{"formula": "Sn2Te2Se", "sg": "R-3m", "xc": "r2SCAN+rVV10", "ρλ along the worst axis [×10⁻¹⁶ Ω m²]": 27.3}
{"formula": "Ag4InGa2", "sg": "P1", "xc": "r²SCAN", "average net Bader charge per Ag atom [e]": -0.16, "average net Bader charge per In atom [e]": 0.38, "average net Bader charge per Ga atom [e]": 0.14}
{"formula": "Cr2HfS4", "sg": "C2/m", "xc": "r²SCAN", "magnitude of the spin contribution to the chromium magnetic moment in the presence of SOC [μB]": 3.13, "magnitude of the spin contribution to the hafnium magnetic moment in the presence of SOC [μB]": 0.16, "net spin magnetic moment including spin–orbit interaction [μB per formula unit]": 7.25}
{"formula": "MnPt2Cu", "sg": "P4/mmm", "xc": "r²SCAN", "average volume per atom [Å3/atom]": 14}
{"formula": "Ir7Cu", "sg": "Fm-3m", "xc": "r²SCAN", "average volume per atom [Å3/atom]": 14}
{"formula": "FePd3Al4", "sg": "P4/mmm", "xc": "r²SCAN", "calculated energy band gap [eV]": 0.0}
{"formula": "Sr4Pd3Au", "sg": "Pmm2", "xc": "r²SCAN", "Sr 4d partial density of states at the Fermi level per eV per Sr atom": 0.35, "Pd 4d partial density of states at the Fermi level per eV per Pd atom": 0.078, "Au 5d partial density of states at the Fermi level per eV per Au atom": 0.028}
{"formula": "CaTe2O5", "sg": "Pbcn", "xc": "r²SCAN", "effective hole mass along the crystallographic c axis [m_0]": 0.47, "hole mass along the a-axis [m_0]": 2.3, "hole effective mass along b [m_0]": 3.0}